Calculations on the 119Sn Mössbauer effect in cobalt distannide (CoSn2) (C2/m) with r2SCAN yield a site-averaged isomer shift δIS (CaSnO3 or SnO2 reference) of 2.16 mm/s.
With r2SCAN, we obtain for the 119Sn Mössbauer effect in Sn7Fe5 (I4mm) a site-averaged isomer shift δIS (CaSnO3 or SnO2 reference) of 2.15 mm/s.
Calculations on the 119Sn Mössbauer spectrum of MgRhSn3 (C2/m) with r2SCAN yield a site-averaged isomer shift δIS (CaSnO3 or SnO2 reference) of 2.22 mm/s.
With r2SCAN, we obtain for the 119Sn Mössbauer effect in Sn4Ag4Sr3 (Immm) a site-averaged isomer shift δIS (CaSnO3 or SnO2 reference) of 1.99 mm/s.
With r2SCAN+rVV10, we obtain for the 119Sn Mössbauer spectrum of Sn2P2Se6 (Pc) a site-averaged isomer shift δIS (CaSnO3 or SnO2 reference) of 3.76 mm/s.
Calculations on the 119Sn Mössbauer spectrum of La3Co2Sn7 (Cmmm) with r2SCAN yield a site-averaged isomer shift δIS (CaSnO3 or SnO2 reference) of 2.05 mm/s.
Calculations on the 119Sn Mössbauer spectrum of Li7Sn3 (P21/m) with r2SCAN yield a site-averaged isomer shift δIS (CaSnO3 or SnO2 reference) of 1.93 mm/s.
Calculations on the 119Sn Mössbauer effect in BiSn3Ag4Sr2 (P-4m2) with r2SCAN yield a site-averaged isomer shift δIS (CaSnO3 or SnO2 reference) of 2.07 mm/s.
Calculations on the 119Sn Mössbauer spectrum of La3CuSn3 (C2/m) with r2SCAN yield a site-averaged isomer shift δIS (CaSnO3 or SnO2 reference) of 1.92 mm/s.
With r2SCAN+rVV10, we obtain for the 119Sn Mössbauer effect in Sn2Cs2O3 (Pnma) a site-averaged isomer shift δIS (CaSnO3 or SnO2 reference) of 2.08 mm/s.
With r2SCAN, we obtain for the 119Sn Mössbauer spectrum of LaCo6Sn4 (P-6m2) a site-averaged isomer shift δIS (CaSnO3 or SnO2 reference) of 1.73 mm/s.
With r2SCAN+rVV10, we obtain for the 119Sn Mössbauer effect in Sn4AuTe5 (I4/mmm) a site-averaged isomer shift δIS (CaSnO3 or SnO2 reference) of 3.30 mm/s.